- borophosphosilicate glass (BPSG) with 3 B and 2 P atoms per 14 Si atoms (Si28B6P4O75 cell), one N2 molecule, at one cell's lowest site, centred 3.13 Å from the nearest atom of the undisturbed glass, closest contact N to O 2.96 Å, at rest: r2SCAN+rVV10 (remark: the glass is a bond-switching model) molecular Bader charge 0.00 e, bond distance within the molecule 1.112 angstrom, largest atomic displacement u_max (glass atoms only) 0.06 angstrom, deformation energy of the glass 0.00 eV
- zinc blende AlN with In on 16.7% of the cation sites, stress-free, one quasi-random Al40In8N48 cell: GGA-PBEsol (remark: not checked against measurements) energy above the wurtzite phase 45.8 meV per formula unit